orthorhombic ditantalum pentoxide (space group #55) / DFT (PBEsol) / conduction-band effective mass 0.69 m_0
triclinic Li2InGaSe2Te2 (space group #1) / DFT (r2SCAN) / conduction-band effective mass 0.18 m_0
orthorhombic discandium trisulfide (space group #70), at p = 0.5 GPa / DFT (PBEsol) (remark: doubtful) / conduction-band effective mass 0.40 m_0
trigonal TeAsI (space group #156) / PBEsol+D3(BJ) (remark: doubtful) / conduction-band effective mass 0.24 m_0